1. alpha-aluminum oxide in #167, complex formed by Hf at the Al position and Si at the Al position, charge +1, spin 1/2, about C3 symmetry, nucleus: Al with 6 O at 1.80 to 2.10 Å, 2.94 Å from the atom with the most spin, mean of 3 alike: HSE (remark: this charge is never the stable one) quadrupole coupling eQVzz/h of ²⁷Al -5.20 MHz, field-gradient asymmetry η 0.83, net spin on the atom (in its Voronoi cell) 0.000 electrons
2. wurtzite AlN in P63mc, W on Al's site, charge +2, spin 1/2, about Cs symmetry, nucleus: Al with 4 N at 1.86 to 1.95 Å, 3.21 Å from the atom with the most spin, mean of 2 alike: HSE quadrupole coupling eQVzz/h of ²⁷Al 7.26 MHz, field-gradient asymmetry η 0.49, net spin on the atom (in its Voronoi cell) 0.006 electrons, net s spin on the atom (in its PAW sphere) 0.001 electrons, net p spin on the atom (in its PAW sphere) 0.002 electrons, net d spin on the atom (in its PAW sphere) 0.001 electrons